SiH adsorbed on the Mo (110) facet by rev-vdW-DF2 => closest Si(ads)–Mo(surf) contact 2.46 Å, Si–H bond length in the adsorbate 1.50 Å
SiI2 adsorbed on Si-terminated Mo5Si3(110) by rev-vdW-DF2 => closest Si(ads)–Mo(surf) contact 2.50 Å, I–Si bond length in the adsorbate 2.51 Å